Calculated properties

formula & space group & functional & largest spin moment within a sphere [μB] \\
\hline
cubic FeCuAl2 & Fm-3m & r2SCAN meta-GGA & 1.85 \\
orthorhombic YCoB2 & Pnma & r2SCAN meta-GGA & 0.72 \\
Na3Tl3MnBr8 & R-3m & r2SCAN+U+rVV10 & 4.59 \\
monoclinic Na2PuO3 & C2/c & r2SCAN+U & 3.57 \\